Calculated properties

Chromium replacing gallium in zinc blende GaP (charge 0, spin 3/2, about C3v symmetry, nucleus: P with 4 Ga at 2.36 to 2.37 Å, 5.93 Å from the atom with the most spin, mean of 6 alike) was studied in r2SCAN on HSE06 geometries (remark: the isotropic part lacks core polarization), where its isotropic component of the phosphorus-31 hyperfine tensor equals -2.39 MHz and its b(³¹P) (A∥ = a + 2b) equals -1.36 MHz.